First-principles data

Within DFT-LDA, AlBP₂ (P4̄m2) (remark: doubtful: it includes the strain energy of another functional's geometry) is found to have an alloy formation enthalpy from the F4̄3m parent compounds AlP and BP of 264.3 meV/atom.
AlB₃P₄ (P4̄3m) was studied in r2SCAN meta-GGA (remark: doubtful: it includes the strain energy of another functional's geometry), where its alloy formation enthalpy from the F4̄3m parent compounds AlP and BP equals 270.4 meV/atom.